Simulation summary

[r2SCAN+rVV10] molybdenum sulfide (Mo₂S₅) (P3m1): total magnetic moment per atom = 0.00 μB/atom
[r2SCAN] AgScMoO5 (P21/c): total magnetic moment per atom = 0.00 μB/atom
[r2SCAN+U] cobalt gallium niobium oxide (CoGaNbO₆) (Pna2₁): total magnetic moment per atom = 0.00 μB/atom
[r2SCAN+U] barium magnesium vanadium fluoride (BaMgVF₆) (Cccm): total magnetic moment per atom = 0.00 μB/atom
[r2SCAN+U] SrNiP2O7 (P21/c) (remark: the magnetic order is undecided): total magnetic moment per atom = 0.00 μB/atom
[r2SCAN] GaCuAs₂Se₂ (Cm): total magnetic moment per atom = 0.00 μB/atom
[r2SCAN] thulium platinum scandium oxide (TmPtScO₅) (Pbam) (remark: 4f moments left out): total magnetic moment per atom = 0.00 μB/atom
[r2SCAN] intermetallic CaPtTl₂ (Cmcm): total magnetic moment per atom = 0.00 μB/atom
[r2SCAN] intermetallic MnCo₃Al₂ (P4/mmm): total magnetic moment per atom = 0.00 μB/atom
[r2SCAN] C₃O₆Cl₂ (R3̄c): total magnetic moment per atom = 0.00 μB/atom
[r2SCAN+rVV10] chromium molybdenum telluride (Cr₂Mo₂Te₅) (P1̄) (remark: the magnetic order is undecided): total magnetic moment per atom = 0.73 μB/atom
[r2SCAN+rVV10] NiMgGe₃As₄ (P1̄): total magnetic moment per atom = 0.00 μB/atom
[r2SCAN+U] AlMnB₃O₇ (Cmme): total magnetic moment per atom = 0.00 μB/atom
[r2SCAN] La2RuN3 (Immm): total magnetic moment per atom = 0.00 μB/atom
[r2SCAN] sodium calcium manganese telluride (NaCa₆Mn₇Te₁₄) (P3̄) (remark: the magnetic order is undecided): total magnetic moment per atom = 1.21 μB/atom
[r2SCAN+rVV10] WRuO₄N (Cc): total magnetic moment per atom = 0.00 μB/atom
[r2SCAN] Cu4HfO4 (P21/c): total magnetic moment per atom = 0.00 μB/atom
[r2SCAN] YGeRuO₆ (P3̄1c): total magnetic moment per atom = 0.00 μB/atom
[r2SCAN+rVV10] Fe2CH4S3 (Cmcm): total magnetic moment per atom = 0.00 μB/atom
[r2SCAN] SrHfPtAu2 (Pmmm): total magnetic moment per atom = 0.00 μB/atom
[r2SCAN] calcium copper nickel telluride (CaCuNiTe₃) (Ama2): total magnetic moment per atom = 0.00 μB/atom
[r2SCAN] SiTeI2 (Pna21): total magnetic moment per atom = 0.00 μB/atom
[r2SCAN] strontium lanthanum scandium oxide (Sr₂LaScO₅) (P2₁2₁2): total magnetic moment per atom = 0.00 μB/atom
[r2SCAN] yttrium tantalum nitride (YTa₃N₆) (I4/mmm): total magnetic moment per atom = 0.00 μB/atom